Simulation summary

## zinc-blende CdTe [F-43m], P on Te's site next to interstitial H, charge 0, C3v symmetry, local vibrational mode: the highest of 4, mainly a stretch of P-H
r2SCAN meta-GGA results
remark: the structure may be metastable in r2SCAN
v = 0 → 1 transition wavenumber in this mode's one-dimensional anharmonic potential: 2188 1/cm
anharmonic wavenumber of the first overtone: 4285 1/cm
anharmonic fundamental wavenumber with deuterium substituted for hydrogen: 1590 1/cm
anharmonic isotopic frequency ratio ν_H/ν_D: 1.376
relative anharmonic correction to the harmonic frequency: -4.3 %